Simulation summary

MnRuSi2 (space group P4/mmm)
functional: r2SCAN meta-GGA
reflectivity for light of wavelength 450 nm: 51 %
reflectivity for light of wavelength 550 nm: 40 %
reflectivity for light of wavelength 633 nm: 36 %
reflectivity for light of wavelength 650 nm: 34 %

MgPtZn (space group Cmcm)
functional: r2SCAN meta-GGA
remark: metallic, and in good metals electrons carry most of the heat
ratio of bulk modulus to shear modulus: 2.55
longitudinal wave speed cL: 4.04 km/s
transverse sound velocity: 2.05 km/s
average speed of sound: 2.30 km/s
Debye temperature θD: 268 K
κph,min: 0.70 W m-1 K-1

CsSb2F11 (space group P21/c)
functional: r2SCAN meta-GGA
average Bader charge of Cs: 0.97 e
average Bader charge of Sb: 3.39 e
average Bader charge of F: -0.71 e

La2BiRhO6 (space group P21/c)
functional: r2SCAN meta-GGA
occupation n_5d per La atom: 1.2
occupied La 5d band centre relative to the VBM: -4.03 eV
occupation n_4f per La atom: 0.2
occupied La 4f band centre relative to the VBM: -2.97 eV
occupation n_6s per Bi atom: 1.7
occupied Bi 6s band centre relative to the VBM: -8.93 eV